DFT results

When RbLuNiS₃ (No. 11) is calculated with r2SCAN+rVV10, the separation of the two highest valence bands in the VBM spin channel is 0.19 eV.

When TaNi₂Ru (No. 139) is calculated with r2SCAN meta-GGA, the Vzz at the Ta nucleus is -1.02 ×10²¹ V/m², the Ta quadrupolar asymmetry parameter ηQ is 0.00, the unsigned quadrupole coupling constant (QCC) of Ta is 78.0 MHz, the highest NQR transition frequency for Ta is 16.7 MHz, the Vzz at the Ni nucleus is -2.99 ×10²¹ V/m² and the Ni quadrupolar asymmetry parameter ηQ is 0.00.

When paradamite (Zn₂(AsO₄)(OH)) is calculated with r2SCAN meta-GGA, the avg. Bader vol. (Zn) is 10.1 Å^3, the avg. Bader vol. (H) is 2.1 Å^3, the avg. Bader vol. (As) is 7.5 Å^3 and the avg. Bader vol. (O) is 14.6 Å^3.

When EuCm₃(PO₄)₄ (No. 8) is calculated with r2SCAN meta-GGA, the P–O nearest-neighbor distance is 1.54 Å, the Cm–O nearest-neighbor distance is 2.38 Å and the Eu–O nearest-neighbor distance is 2.38 Å.

When Ti₃VIr (No. 221) is calculated with r2SCAN meta-GGA, the atomic volume is 16.1 Å³/atom.

When Sc6Ge2SbSe3 (C2/m) is calculated with r2SCAN meta-GGA, the Sc–Ge nearest-neighbor distance is 2.69 Å, the Sc–Se nearest-neighbor distance is 2.74 Å and the Sc–Sb nearest-neighbor distance is 2.84 Å.

We ran r2SCAN meta-GGA on Cu₂In₂SeS₃ (No. 5) and found that its unsigned quadrupole coupling constant (QCC) of In is 11.9 MHz, its highest NQR transition frequency for In is 1.84 MHz, its Vzz at the Se nucleus is -16.7 ×10²¹ V/m² and its Se quadrupolar asymmetry parameter ηQ is 0.40.

We ran r2SCAN meta-GGA on Y₃In₁₁ (No. 71) and found that its ρλ along the worst axis is 21.3 ×10⁻¹⁶ Ω m².